- isolated vanadium adatom on Ru(0001) at full hydrogen coverage of the fcc hollows: r2SCAN+rVV10 d_TS(ad–H), shortest, lowest-barrier hop 1.82 angstrom, adatom height at the transition state of the easiest hop, relative to the clean surface's outermost atom 0.90 angstrom, net atomic charge from Bader analysis at the saddle of the easiest hop 1.03 e, absolute Hirshfeld spin moment of the adatom at the saddle point of the easiest hop 2.37 μB
- alpha-quartz SiO2 in P3221, N on O's site next to interstitial Li, in its lowest form at each charge: DD-r2SCAN (remark: not checked against measurements) relaxation volume in charge state 0 11.9 Å³, formation energy sensitivity to equibiaxial tensile strain in the (001) plane for the defect with charge 0, ∂E_form/∂ε -61 meV/%, lowest slope of formation energy vs. tensile strain among defect orientations, uniaxial stress along [100], charge 0 -37 meV/%, strain sensitivity of the defect formation energy under [100] uniaxial tensile stress, signed maximum over orientations (q = 0) -20 meV/%
- amorphous Ga-Zn-O with Ga:Zn = 2:1, H atom (neighbours Zn at 1.71 Å (which has 3 O), Ga at 1.84 Å (3 O); nearest O at 2.47 and 2.51 Å) at an O vacancy with one H 3.0 Å away (charge 0; as H on metal; the missing O was bonded to 2 Ga and 2 Zn; the metals nearest to the vacant site are Ga at 1.9 Å, Zn at 2.1 Å, Ga at 2.1 Å, Zn at 3.2 Å and Ga at 3.2 Å): r²SCAN (remark: not checked against measurements; a learned potential made the glass; this form is never the stable one in HSE06) ¹H Fermi contact hyperfine coupling 93 MHz, ¹H A-tensor principal value (smallest by absolute value) 88.0 MHz, principal value of A(¹H) with the second-largest magnitude 90.0 MHz, largest-magnitude eigenvalue of the ¹H hyperfine matrix 101 MHz
- 4H-CSi, H–Sc defect pair (Hᵢ–Sc_Si), lowest formation energy configuration for each q: DD-r2SCAN (remark: not checked against measurements) relaxation volume in charge state 0 11.0 Å³, formation energy sensitivity to equibiaxial tensile strain in the (001) plane for the defect with charge 0, ∂E_form/∂ε -338 meV/%, lowest slope of formation energy vs. tensile strain among defect orientations, uniaxial stress along [100], charge 0 -145 meV/%, strain sensitivity of the defect formation energy under [100] uniaxial tensile stress, signed maximum over orientations (q = 0) -130 meV/%
- gas-phase reaction HfI3 → HfI2 + I: ωB97M(2)//PBE0-D3(BJ) (remark: not checked against measurements) enthalpy change for the reaction at 298 K 356.4 kJ mol⁻¹
- monoclinic HfO2 in P21/c, In on Hf's site next to interstitial Cu, charge +1, spin 1/2, about C1 symmetry, nucleus: Hf with 7 O at 2.05 to 2.22 Å and 1 Cu at 2.58 Å, 2.58 Å from the atom with the most spin: r2SCAN on HSE06 geometries integrated spin magnetization in the atom's Voronoi volume -0.006 electrons
- Al-doped polar orthorhombic Hf₀.₂₅Zr₀.₇₅O₂ (Pca2₁) with Al on 6.25% of cation sites and charge-compensating vacancies on 1.56% of O sites, zero stress, one Zr₂₃Hf₇Al₂O₆₃ special quasirandom structure (SQS): r2SCAN+rVV10 ⟨ε^S⟩, static relative permittivity 27.5, static dielectric tensor component ε_11 at fixed strain, with 1 along the long axis a 20.5, ε_22^S (static) 27.2, static k value along the polar c axis at fixed strain 34.9
- Cu in Fm3̄m, (111) cleavage through a layer of substitutional S on Cu sites, sulfur sheet concentration 6.03/nm², equivalent to 1 in every 3 primitive planar cells, neutral supercell, split at an interlayer distance of 2.06 Å: r²SCAN unrelaxed W_sep at large separation 1.745 J m⁻²
- Si-Si oxidation by ClO⁻(aq) at SiH₂-Si (edge of H-passivated Si10 cage, Si(100) cluster model), 3 extra explicit H2O, [etchant] = 1 M, multistep oxidation pathway: LC-ωPBE-D3(BJ)/SMD//B3LYP-D4 (remark: this method missed its lab check; the change with temperature is unreliable; only the oxidant's O transfer was searched, and its Cl transfer may be much faster) decadic logarithm of the Eyring–Polanyi rate per bond in s⁻¹ at 80 °C with etchant at 1 mol dm⁻³ -1.9
- reaction Ge(GeH₃)(OH)F-GeH₃ + H2O (Ge-Ge cleavage, aqueous, Ge cluster model), microsolvated by 3 additional waters, in pure water, associative channel: ωB97M-V/SMD//B3LYP-D4 (remark: this method missed its lab check) E_elec(PC) rel. to isolated reactants -30.2 kJ mol⁻¹
- monoclinic ZrO2 in P21/c, C on O's site next to Sc on Zr's site, charge 0, spin 1/2, on the O site with 3 Zr at a mean 2.09 Å, about C1 symmetry, nucleus: Zr with 6 O at 2.04 to 2.34 Å and 1 C at 2.41 Å, 2.41 Å from the atom with the most spin: r2SCAN on HSE06 geometries (remark: this charge is never the stable one; the isotropic part is numerically unsure by about 3 MHz; the isotropic part lacks core polarization; in a test radical the isotropic part was over 25% off the all-electron value) a_iso(⁹¹Zr) -17.7 MHz
- an adlayer of CuCp on Al/Cu-terminated θ-CuAl2(101), 1.88 nm² cell: rev-vdW-DF2 (remark: not checked against measurements; at best metastable in rev-vdW-DF2) mean energy of formation per adsorbate from Cu(s), CH₄(g) and H₂(g) at 1.6 per nm² 5.23 eV, mean energy of formation per adsorbate from Cu(s), CH₄(g) and H₂(g) at 2.1 per nm² 5.27 eV, mean energy of formation per adsorbate from Cu(s), CH₄(g) and H₂(g) at 3.7 per nm² 5.49 eV
- Si-Si bond cleavage in Si(SiH₃)₂F-SiH₃ (a cluster model of silicon) by NH₂O⁻ in aqueous solution, associative pathway, 3 additional explicit waters, etchant concentration 1 mol/L: r2SCAN-D4/SMD//B3LYP-D4 (remark: this method missed its lab check; no saddle was found, so a constrained structure stands in for it) G_rel of the 1st TS (forming Si–O bond, 25 °C, zero at separated reactants) 29.1 kJ mol⁻¹
- hexagonal La2O3 in P-3m1, Ge on La's site next to Y on La's site, charge -3, atom: O with 4 La at 2.37 to 3.26 Å and 1 Y at 2.38 Å, 2.4 Å from the defect: HSE06 ΔSCF on r2SCAN geometries (remark: such values missed their lab check) O 1s BE shift referenced to the same crystallographic site in the pristine host -0.55 eV, ΔE_B(O 1s) relative to the perfect-crystal O site average -0.81 eV
- O₄SiZr in I4₁/amd, H–Y defect pair (Hᵢ–Y_Zr), charge -1, spin 1/2, about C1 symmetry, nucleus: O with 1 Si at 1.61 Å and 2 Zr at 2.20 to 2.22 Å, 2.22 Å from the atom with the most spin: HSE06 (remark: this charge is never the stable one) ¹⁷O principal hyperfine coupling constant (smallest in magnitude) 2.73 MHz, ¹⁷O principal hyperfine coupling constant (middle by magnitude) 7.56 MHz, principal component of A(¹⁷O) with the largest absolute value 8.01 MHz, core correction A_1c to the ¹⁷O Fermi-contact hyperfine coupling 0.50 MHz
- cubic AsGa, H–Ga defect pair (Hᵢ–Ga_As), lowest formation energy configuration for each q: r²SCAN lowest principal elastic dipole moment at charge 0 (positive sign: defect expands the lattice) 0.5 eV, P_2 (q = 0), elastic dipole tensor eigenvalue with P_1 ≤ P_2 ≤ P_3 (positive for expansion) 7.4 eV, P_1 in the 0 charge state (elastic dipole principal values ordered P_1 ≥ P_2 ≥ P_3, positive for dilatation of the crystal) 7.5 eV